Computed values

Q: What does r2SCAN give for BeSeO₃·H₂O in P2₁2₁2₁?
A: The second-order elastic constant C11 is 32.1 GPa, the second-order elastic constant C12 is 4.7 GPa, the second-order elastic constant C13 is 27.8 GPa, the second-order elastic constant C22 is 82.9 GPa, the second-order elastic constant C23 is 9.7 GPa and the second-order elastic constant C33 is 70.1 GPa.